CuNi(SeO<sub>3</sub>)<sub>2</sub> (P2<sub>1</sub>/c, #14) / r2SCAN+U / largest atomic moment 1.68 μB / magnetisation 0.10 T / lead of parallel spins over the best other order -12.5 meV per magnetic atom